First-principles data

LuHfN$_{2}$ (R$\bar{3}$m); r2SCAN; modulus of rigidity 179 GPa; Young's modulus (Y) 429 GPa